Calculated properties

## Zr₆ON₂ [Pnnm, no. 58]
r2SCAN results
E_f: -1.5 eV/atom

## Mg₂Pd₃In [R-3m, no. 166]
r2SCAN results
magnetization M: 0.0 Bohr magnetons per atom

## Zr₄CN [I4₁md, no. 109]
r2SCAN results
electrical resistivity of a square nanowire 8 nm wide at 300 K (r2SCAN, with any SOC correction): 51.7 uOhm cm
r2SCAN Drude scattering time τ of electrons at 300 K, including any SOC correction: 10.5 fs
phonon-limited electrical resistivity at 77 K from the Ziman formula: 4.56 uOhm cm
ωp (r2SCAN + SOC correction, if any): 3.31 eV
(1/ρ)(dρ/dT) of the phonon-limited resistivity at 300 K in r2SCAN with any SOC correction: 0.411 % per K
resistivity anisotropy ρ_max/ρ_min (r2SCAN, with any spin-orbit correction): 1.22

## Lu₂O₂Se [P-3m1, no. 164]
r2SCAN results
E_f: -3.4 eV/atom

## Ba₄Nb₂O₉ [P-6, no. 174], temperature: 300
Boltzmann equation in r²SCAN results
isotropic average of the lattice thermal conductivity tensor at 300 K (Boltzmann transport, r2SCAN meta-GGA): 1.31 W/(m·K)
lattice thermal conductivity along the least conductive direction at 300 K (r2SCAN): 1.31 W/(m·K)
lattice thermal conductivity anisotropy κ_max/κ_min at 300 K (r2SCAN): 1
mean fractional phonon linewidth ⟨Γ/ω⟩ at T = 300 K from r²SCAN: 4.7 %
proportion of κL due to wave-like phonon tunnelling at 300 K (Boltzmann equation, r2SCAN): 31.85 %

## LiRuO2 [Pnnm], gap: HSE06
r²SCAN, with independent particles results
thickness for OD 3 at 193 nm: 66 nm
refractive index n of the film at 193 nm: 2.39
k (film, λ = 193 nm): 1.57

## Hg₂Nb₂O₇ pyrochlore
r²SCANh results
calculated VBM–CBM gap: 1.9 eV
measured: band gap 1.8 eV

## TmMn₂O₅ [Pbam, no. 55]
r2SCAN results
remark: 4f moments left out
magnetization M: 0.0 Bohr magnetons per atom

## Ta₅Ge₃ [I4/mcm, no. 140], (112)-oriented surface
r2SCAN results
surface energy per unit area: 2.1 J m⁻²

## La3PtSi2 [Pnma]
linear response in PBEsol results
EPC constant λ: 0.44

## KN5 [Cmcm]
r2SCAN results
calculated VBM–CBM gap: 5.6 eV

## Ti5NbC3 [C2/m]
r2SCAN results
spectral width of the hyperbolic region: 0.00 eV
CIE 1976 a,b chroma: 2
lightness index L*: 73
a*: -2
b*: 0.0
smallest principal value of ħω_p: 2.93 eV

## Ga₂BiSb [I-42d, no. 122], (116)-oriented surface
PBEsol results
surface energy per unit area: 0.5 J m⁻²

## TiMoN₂ [Pmmn, no. 59]
Boltzmann equation in r²SCAN results
remark: without scattering by electrons; metallic, and in good metals electrons carry most of the heat; the lattice part leaves out scattering by electrons, so may be too high
charge-carrier thermal conductivity LσT at 300 K calculated with r²SCAN: 28.00 W/(m·K)
ratio of largest to smallest principal lattice thermal conductivity at 300 K from the phonon Boltzmann equation at the r²SCAN level: 1.54
r2SCAN BTE phonon thermal conductivity κph in the direction of poorest heat conduction at 300 K: 42.64 W/(m·K)
isotropic average of the lattice thermal conductivity tensor at 300 K (Boltzmann transport, r2SCAN meta-GGA): 54.23 W/(m·K)
r²SCAN κl,avg at T = 300 K and grain size d = 20 nm: 12.35 W/(m·K)

## InSe3 [P1]
r²SCAN+rVV10 results
magnetization M: 0.0 Bohr magnetons per atom

## Ag2CdSiTeS3 [Cm]
a fit to the RPA's screening (on r²SCAN's bands) results
inverse screening radius: 1.25 Å⁻¹